DFT results

With PBEsol on HSE06 geometries, we obtain for the Ti interstitial in wurtzite GaN (charge +1, spin 3/2, about C3v symmetry, nucleus: Ga with 4 N at 1.92 to 2.04 Å and 1 Ti at 2.56 Å, 2.56 Å from the atom with the most spin, mean of 3 alike) (remark: the ground state is unsure; the isotropic part lacks core polarization) a Fermi contact term for ⁶⁹Ga of 4.62 MHz and an axial hyperfine coupling constant b of ⁶⁹Ga (with A∥ = a + 2b) of 2.80 MHz.